Calculations on B3La2Na3O9 (Amm2) with r²SCAN yield a powder d of 1.25 pm/V, a largest d with pump and harmonic polarised alike of 1.79 pm/V and a Miller ratio of 0.154 pm/V.

Calculations on MoN4WZn2 (P-6m2) with r²SCAN yield a powder d of 4.66 pm/V, a largest d with pump and harmonic polarised alike of 6.75 pm/V and a Miller ratio of 0.003 pm/V.

With r²SCAN, we obtain for SrLa2Se4 (I-42d) a powder d of 6.37 pm/V, a largest d with pump and harmonic polarised alike of 8.71 pm/V and a Miller ratio of 0.024 pm/V.

Calculations on AlGaO3 (Pna2_1) with r²SCAN yield a powder d of 0.28 pm/V, a largest d with pump and harmonic polarised alike of 0.57 pm/V and a Miller ratio of 0.020 pm/V.